Simulation summary

r²SCAN run on MoMn2Al [Fm-3m], -4.5% biaxial strain in the (001) plane, other dimensions held (remark: doubtful) finished: mean distance to the nearest neighbour = 2.580 Å, shortest distance from Mn to its first shell of neighbours = 2.580 Å, longest distance from Mn to its first shell of neighbours = 2.580 Å
GGA-PBEsol run on HfAl [Cmcm], on the lattice of HfNi finished: mean distance to the nearest neighbour = 2.539 Å, mean distance from the Al site to its 9 nearest neighbours = 2.647 Å
r²SCAN run on hcp Ag [P63/mmc], +4.5% shear strain between [0001] and [11-20] finished: mean distance to the nearest neighbour = 2.871 Å, shortest distance from Ag to its first shell of neighbours = 2.871 Å, longest distance from Ag to its first shell of neighbours = 2.977 Å
r²SCAN run on Cu2SiS2Se [Imm2], on the lattice of Cu2GeS2Se finished: mean distance to the nearest neighbour = 2.230 Å, mean distance from the Si site to its 4 nearest neighbours = 2.269 Å
r²SCAN run on MoZn8 [I4/mmm], on the lattice of MoPd8 finished: mean distance to the nearest neighbour = 2.723 Å, mean distance from the Zn site to its 12 nearest neighbours = 2.757 Å
r²SCAN run on CaSbNO2 [Ima2], on the lattice of SrSbNO2 finished: mean distance to the nearest neighbour = 2.144 Å, mean distance from the Ca site to its 8 nearest neighbours = 2.684 Å
r²SCAN run on BaHfSb2O8 [No. 12], on the lattice of BaHfAs2O8 finished: mean distance to the nearest neighbour = 1.947 Å, mean distance from the Sb site to its 4 nearest neighbours = 1.864 Å
HSE run on CsInMo2O8 [No. 164], on the lattice of RbInMo2O8 finished: mean distance to the nearest neighbour = 1.889 Å, mean distance from the Cs site to its 20 nearest neighbours = 3.547 Å
HSE run on alpha-SrSiO3, +1.6% biaxial strain in the (100) plane, other dimensions held finished: mean distance to the nearest neighbour = 1.792 Å, shortest distance from O to its first shell of neighbours = 1.596 Å, longest distance from O to its first shell of neighbours = 1.675 Å
r²SCAN run on post-perovskite MgGeO3 [Cmcm], +1% biaxial strain in the (100) plane, other dimensions held finished: mean distance to the nearest neighbour = 1.937 Å, shortest distance from O to its first shell of neighbours = 1.911 Å, longest distance from O to its first shell of neighbours = 2.035 Å
GGA-PBEsol run on W2SiGe [No. 10], on the lattice of Ti2SiGe finished: mean distance to the nearest neighbour = 2.522 Å, mean distance from the W site to its 12 nearest neighbours = 2.793 Å
r²SCAN run on atokite (Pd3Sn), +3.6% biaxial strain in the (001) plane, other dimensions held finished: mean distance to the nearest neighbour = 2.880 Å, shortest distance from Pd to its first shell of neighbours = 2.880 Å, longest distance from Pd to its first shell of neighbours = 2.931 Å
r²SCAN run on MgZnIn [P-62m], on the lattice of MgZnAl finished: mean distance to the nearest neighbour = 2.634 Å, mean distance from the In site to its 12 nearest neighbours = 2.918 Å
rev-vdW-DF2 run on PbF4 [No. 139], +1.5% biaxial strain in the (001) plane, other dimensions held finished: mean distance to the nearest neighbour = 2.073 Å, shortest distance from Pb to its first shell of neighbours = 1.988 Å, longest distance from Pb to its first shell of neighbours = 2.199 Å
r²SCAN run on Ga3Al2P3Sb2 [No. 44], -3% biaxial strain in the (001) plane, other dimensions held finished: mean distance to the nearest neighbour = 2.374 Å, shortest distance from Sb to its first shell of neighbours = 2.545 Å, longest distance from Sb to its first shell of neighbours = 2.598 Å
r²SCAN run on cubic ZnTe, -1.5% biaxial strain in the (001) plane, other dimensions held finished: mean distance to the nearest neighbour = 2.621 Å, shortest distance from Zn to its first shell of neighbours = 2.621 Å, longest distance from Zn to its first shell of neighbours = 2.621 Å
r²SCAN run on La2Au [No. 58], on the lattice of La2Ir finished: mean distance to the nearest neighbour = 2.956 Å, mean distance from the Au site to its 6 nearest neighbours = 2.990 Å
r²SCAN run on CdMn2SnO6 [No. 146], on the lattice of ZnMn2SnO6 finished: mean distance to the nearest neighbour = 1.967 Å, mean distance from the Cd site to its 3 nearest neighbours = 2.169 Å
r²SCAN run on ScTlGeBr6 [No. 149], on the lattice of ScTlGeCl6 finished: mean distance to the nearest neighbour = 2.684 Å, mean distance from the Br site to its 2 nearest neighbours = 2.667 Å
r²SCAN run on BaIrF6 [No. 166], +1.5% biaxial strain in the (11-20) plane, other dimensions held finished: mean distance to the nearest neighbour = 2.053 Å, shortest distance from Ba to its first shell of neighbours = 2.813 Å, longest distance from Ba to its first shell of neighbours = 2.921 Å
r²SCAN run on InAl2N3 [Cc], on the lattice of GaAl2N3 finished: mean distance to the nearest neighbour = 1.864 Å, mean distance from the In site to its 4 nearest neighbours = 2.079 Å
HSE run on thortveitite-type Sc2Ge2O7 [C2/m], +1.5% biaxial strain in the (100) plane, other dimensions held finished: mean distance to the nearest neighbour = 1.815 Å, shortest distance from Ge to its first shell of neighbours = 1.728 Å, longest distance from Ge to its first shell of neighbours = 1.774 Å
GGA-PBEsol run on CoNi3Mn2 [No. 10], on the lattice of CoNi3Al2 finished: mean distance to the nearest neighbour = 2.458 Å, mean distance from the Mn site to its 11 nearest neighbours = 2.501 Å
HSE run on LiFeF6 [No. 148], +3.6% shear strain between [0001] and [11-20] finished: mean distance to the nearest neighbour = 1.774 Å, shortest distance from F to its first shell of neighbours = 1.739 Å, longest distance from F to its first shell of neighbours = 1.740 Å